DFT results

According to r2SCAN+rVV10, Fm-3m MgO(100) on F-43m AlAs(110) has a work of separation of 0.527 J/m², a shortest distance across of 1.88 Å and an interface dipole of -2.23 eV. According to r2SCAN+rVV10, a film of Mg(0001) on tetragonal YSi2(103), coincidence cell 4 has a work of separation of 1.38 J/m², a shortest distance across of 2.60 Å and a contact potential of -0.430 eV. At the r2SCAN+rVV10 level, F-43m GaAs(110) on Pm-3m PbTiO3(100), fit 3 shows a work of separation of 0.717 J/m², a shortest distance across of 1.95 Å and an interface dipole of 0.452 eV. At the r2SCAN+rVV10 level, a film of MnF2(110) on ZnF2(110) shows a work of separation of 1.43 J/m², a shortest distance across of 2.00 Å and an interface dipole of -0.0669 eV. At the r2SCAN+rVV10 level, a film of TaB2(0001) on V2MoO8(010) (remark: this method failed a lab check: work of separation) shows a work of separation of 3.94 J/m². According to r2SCAN+rVV10, a film of SiGe(110) on CeO2(110) has a work of separation of 2.21 J/m², a shortest distance across of 1.66 Å and an interface dipole of 1.74 eV. According to r2SCAN+rVV10, a film of BeTe(110) on TiS3(001) has a work of separation of 0.222 J/m², a shortest distance across of 3.60 Å and an interface dipole of -0.0749 eV. According to r2SCAN+rVV10, Cmce BaSiN2(010) on Pm-3m SrTiO3(110) has a work of separation of 0.580 J/m², a shortest distance across of 2.76 Å and an interface dipole of -2.15 eV. According to r2SCAN+rVV10, P4/mmm Ba2Nb5O9(001) on P4/mmm TiAlN2(001) [rock salt (100)] has a work of separation of 3.15 J/m², a shortest distance across of 2.06 Å and a contact potential of 1.36 eV. According to r2SCAN+rVV10, a film of hexagonal La(0001) on cubic TaN(100) has a work of separation of 2.47 J/m², a shortest distance across of 2.47 Å and a contact potential of 0.339 eV. At the r2SCAN+rVV10 level, Rh(111) on a La2O3(0001) substrate (remark: this method failed a lab check: a work of adhesion's change between two substrates) shows a work of separation of 1.36 J/m², a work of adhesion (at most twice the metal's surface energy) of 1.36 J/m² and a contact angle of 119 degrees. According to r2SCAN+rVV10, a film of TiS2(0001) on MoSe2(0001) has a work of separation of 0.392 J/m², a shortest distance across of 3.52 Å and an interface dipole of 0.754 eV.